When a Ni_Li center in Li2CuO2 (C2/m) (1 out of 12) is calculated with PBE0 (remark: doubtful), the calculated widest gap near the Fermi level is 1.262 eV.

We ran HSE06+D3(BJ) on a Sb_i^0 center in Bi5SbTe9 (P3m1) (45-site supercell) and found that its calculated widest gap near the Fermi level is 0.481 eV and its calculated gap between filled and empty levels is 0.000 eV.

We ran DFT-HSE06 on a V_S^0 center (site 3 of 4) in K2B2S7 (P-1) (44-site supercell) and found that its calculated widest gap near the Fermi level is 3.666 eV and its calculated gap between filled and empty levels is 3.666 eV.

When W3MoS3Te5 (P1) is calculated with rVV10, the calculated widest gap near the Fermi level is 0.393 eV and the calculated gap between filled and empty levels is 0.393 eV.